{"compound": "Mn2HfO6", "space_group": "P-31m", "method": "r2SCAN+U", "magnetic moment per atom [μB/atom]": 0.00}
{"compound": "CdZn2TeSe2", "space_group": "Cc", "method": "r2SCAN+rVV10", "magnetic moment per atom [μB/atom]": 0.00}